First-principles data

Mn2O6Sr in P-31m, no. 162 / r²SCAN+U / fractional change in magnetic moment per fractional change in volume 0.95 / incompressibility K 96.3 GPa
NbON in P21/m / r2SCAN meta-GGA / number of 4d electrons per niobium atom in filled states 2.6 / niobium 4d band centre (filled states only, valence band top at zero) -3.97 eV / number of 2p electrons per oxygen atom in filled states 4.8 / oxygen 2p band centre (filled states only, valence band top at zero) -3.44 eV / number of 2p electrons per nitrogen atom in filled states 4.1 / nitrogen 2p band centre (filled states only, valence band top at zero) -2.48 eV
Ag2InMgTe4 in I-4, no. 82 / r²SCAN+rVV10 / intraband plasma frequency 2.46 eV / vF,rms 3.62 ×10⁵ m/s / ρ0λ product 30.9 ×10⁻¹⁶ Ω m² / lowest Drude plasma frequency 2.44 eV / largest intraband plasma frequency 2.48 eV / ρ × λ (best axis) 30.5 ×10⁻¹⁶ Ω m²
Au2Na2P2S6 in C2, no. 5 / r2SCAN meta-GGA / CBM effective mass 0.41 m_e